When O substituting for C in a Ti3AlC(001)/monoclinic HfO2(001)/Ti3AlC(001) stack (in the electrode, 2.1 Å from interface 1, coordinated by 6 Ti, 7.5×10¹³ cm⁻²) is calculated with DFT (r2SCAN) (remark: one site in one model), the length of the O atom's shortest bond, to Ti is 2.02 Å and the Bader charge of the O atom is -1.53 e. We ran DFT (r2SCAN) on O on N's site in a stack of monoclinic HfO2(001) between TiN(111) electrodes (0.8 Å from the electrode's outer plane at interface 1, at a site bonded to 6 Ti, 6.3×10¹³ per cm²) (remark: one site in one model; the defect moves or rebonds away from this site) and found that its length of the O atom's shortest bond, to Ti is 1.91 Å and its Bader charge of the O atom is -1.37 e.